DFT results

crystal; space group; method; result
Na2CaTa2Nb2O8; Amm2; r2SCAN meta-GGA; E_f -2.65 eV atom⁻¹
Ba4Bi2Cd2O10(O2); P1; r2SCAN meta-GGA; magnetization M 0.00 Bohr magnetons per atom